Formula & Space group & System & Functional & Remark & Result \\
\hline
(101)[010] symmetric tilt grain boundary in C11b MoSi2 & - & tensile loading along the GB normal, 0 K, lateral cell constrained, 30 sites, minimum in-plane width 3.2 Å, GBs 15 Å apart, E$_{cut}$ = 450 eV, strain referred to the clean bicrystal length & DFT-r2SCAN & - & length of the most elongated Si–Si bond at 0% strain 3.10 Å; largest inscribed sphere radius at 0% strain, with atoms treated as points 2.1 Å \\
Si (silicon) & No. 227 & ordered alloy with Te on 1 of 16 Si sites, R3m Si$_{15}$Te cell, zero net charge, (111)[11$\bar{2}$] shear deformation with all other strains free to relax & DFT-r2SCAN & the cell distorts with no load, and only one orientation of that was followed; a metastable form, as the cell has a lower one with no load & bond length d of the most stretched Si–Si pair at a shear strain of 10.1% 2.385 Å \\
Σ11 (113)[1-10] symmetric tilt grain boundary in fluorite NiSi2 & - & tensile loading along the GB normal, 0 K, lateral cell constrained, 42 sites, minimum in-plane width 3.8 Å, GBs 12 Å apart, E$_{cut}$ = 450 eV, strain referred to the clean bicrystal length & DFT-r2SCAN & - & length of the most elongated Si–Si bond at 0% strain 2.65 Å; largest inscribed sphere radius at 0% strain, with atoms treated as points 2.3 Å; largest inscribed sphere radius at 21% strain, with atoms treated as points 2.7 Å; maximum sideways shift between adjacent atoms at a strain of 21% 2.2 Å \\